1. β-VO(SO$_4$) (Pnma): r2SCAN+U G 45 GPa, Young's modulus (Y) 109 GPa